Computed values

At the revPBE+D3 level, scheelite-type BaWO4 (I41/a) shows a volume of 17.1 Å³ per atom.